formula & space group & functional & formation energy [eV per atom] \\
\hline
TlCr$_3$V$_2$S$_8$ & Cm & DFT-r2SCAN & -1.1 \\
CaPd$_2$As$_2$ & P4/nmm & DFT-r2SCAN & -0.8 \\
Ta$_2$W & I4/mmm & DFT-r2SCAN & -0.1 \\
Cs2KGdAt6 & Fm-3m & r2SCAN+rVV10 & -1.4 \\
ScFe$_3$Rh$_4$ & P4/mmm & DFT-r2SCAN & -0.4 \\
Ca$_2$LaBi$_5$ & I4/mmm & r2SCAN+rVV10 & -0.7 \\
PmSmHo$_2$N$_4$ & P2/m & DFT-r2SCAN & -1.9 \\
Y$_3$AlTe & C2/m & r2SCAN+rVV10 & -0.8 \\
CaWB3 & P21/m & DFT-r2SCAN & -0.4 \\
Sr$_2$Ag$_5$Sn$_3$ & Ibam & DFT-r2SCAN & -0.3 \\
Li$_4$Co$_3$Mn(PO$_4$)$_4$ & Pm & r2SCAN+U & -2.3 \\
RbNa2PuBr6 & R3 & r2SCAN+rVV10 & -1.9 \\
Li$_2$Mn$_2$N$_3$ & C2/m & DFT-r2SCAN & -0.5 \\
CoRh$_2$Ge$_4$ & C2/m & DFT-r2SCAN & -0.3 \\
Rb$_4$LaCe$_3$Te$_8$ & R$\bar{3}$m & r2SCAN+rVV10 & -1.7 \\
HfNiBi & Pmma & r2SCAN+rVV10 & -0.4 \\